{"compound": "monoclinic HfO2", "system": "complex formed by Ca on the Hf site and Ti on the Hf site", "method": "HSE06", "remark": "shallow levels aren't counted", "q_min (most negative stable charge) [e]": -3}
{"compound": "sapphire (Al2O3)", "system": "complex formed by Mg on the Al site and N on the O site", "method": "HSE06", "remark": "Mg_Al–N_O(-2) is lower with its parts further apart; shallow levels aren't counted", "q_min (most negative stable charge) [e]": -2}